intermetallic Y2CoNi9 (#71)
functional: DFT-r2SCAN
density: 7.96 g/cm³
cohesive energy: 4.84 eV/atom
states at Fermi level: 0.69 per eV per atom

CsClO4 (I41/amd)
functional: DFT-r2SCAN
bulk modulus: 19 GPa
experiment: CsClO4 (Pnma): bulk modulus = 15 GPa

titanium vanadium oxide TiV2O4 (#164)
functional: r²SCAN+U
gain of the lowest order found, collinear or not, over the try's own: 2.9 meV per magnetic atom
gain of a non-collinear order with the crystal held: 14.5 meV per magnetic atom
gain of a non-collinear order over the lowest collinear one: 2.9 meV per magnetic atom
gain of a non-coplanar order over the lowest flat or collinear one: 0.0 meV per magnetic atom
lead of the lowest order, collinear or not, over parallel spins: 101 meV per magnetic atom

yttrium boride Y4B (#11)
functional: DFT-r2SCAN
computed band gap: 0.00 eV

intermetallic HfNbMn3Fe (#186)
functional: DFT-r2SCAN
largest atomic moment: 2.52 μB
magnetisation: 0.00 T
size of the spin polarisation at Fermi level: 0.00 %

ZrNb2C2 (Immm)
functional: PBEsol+DMFT at 600 K with a fixed double counting, paramagnetic
paramagnet's gap by DMFT: 0.0 eV
mass enhancement by DMFT: 1.06
electronic heat capacity coefficient γ by DMFT, per formula unit: 3.8 mJ/(mol K²)
largest instantaneous local moment along one axis by DMFT: 1.67 μB
paramagnet's largest lasting local moment along one axis by DMFT: 0.03 μB

zinc nickel ruthenium oxide ZnNiRuO4 (#74)
functional: r²SCAN+U
strongest infrared line: 500 cm⁻¹
strength of the strongest infrared line: 968 km/mol per formula unit
strength per volume of all the infrared lines: 67.41 km/mol per Å³
share of the strongest infrared line in the strength of all: 19 %
highest vibration at Γ, without the longitudinal shift: 661 cm⁻¹

iron indium oxide FeInO3 (#160)
functional: DFT-r2SCAN
bulk modulus: 186 GPa

LiV5O7F (R3m)
functional: r²SCAN+U
density: 4.37 g/cm³
energy above competing phases: 41 meV/atom

InTe2 (P1)
functional: r²SCAN+rVV10
net moment: 0.00 μB per atom

AlGeBi (#139)
functional: r²SCAN+rVV10
volume: 24.5 Å³ per atom

Ti11B18C2 (#166)
functional: DFT-r2SCAN
net moment: 0.00 μB per atom

Mn3Sc2In6Al13O36 (#8)
functional: DFT-r2SCAN
volume: 10.3 Å³ per atom

Co2V2O7 (cobalt(II) pyrovanadate) (#15)
functional: r²SCAN+U
largest atomic moment: 2.53 μB
magnetisation: 0.00 T
lead of parallel spins over the best other order: -3.5 meV per magnetic atom

lithium rhodium beryllium hydride Li4RhBeH4 (#99)
functional: DFT-r2SCAN
density: 2.82 g/cm³
energy above competing phases: 20 meV/atom
cohesive energy: 2.97 eV/atom
states at Fermi level: 0.12 per eV per atom

intermetallic CrCoAl2 (#123)
functional: DFT-r2SCAN
volume: 13.0 Å³ per atom

technetium manganese boride TcMn2B (#62)
functional: DFT-r2SCAN
energy of formation: -0.27 eV per atom

intermetallic YNiZn4 (#63)
functional: DFT-r2SCAN
energy of formation: -0.29 eV per atom

intermetallic V11Mn8Al5 (#123)
functional: DFT-r2SCAN
shear modulus: 80 GPa
Young's modulus: 193 GPa

Tl4SiO4 (thallium(I) orthosilicate) (#86)
functional: DFT-HSE06
computed least direct gap: 2.66 eV
computed band gap with spin-orbit coupling: 2.35 eV

GeSbAsSe5 (#14)
functional: r²SCAN+rVV10
density: 5.21 g/cm³
energy above competing phases: 9 meV/atom
cohesive energy: 3.16 eV/atom

PbCd5O2(OH)6F4 (#1)
functional: GW (G₀W₀@HSE06)
computed band gap: 3.43 eV

titanium manganese nitride Ti2MnN (#194), double counting: following, bands: r2scan, kelvin: 600
functional: r²SCAN+DMFT at 600 K, paramagnetic
paramagnet's gap by DMFT: 0.0 eV
lasting local moment by DMFT: 3.83 μB
instantaneous local moment by DMFT: 4.01 μB

SrIn2Ge2As2 (#166)
functional: r²SCAN+rVV10
bulk modulus: 57 GPa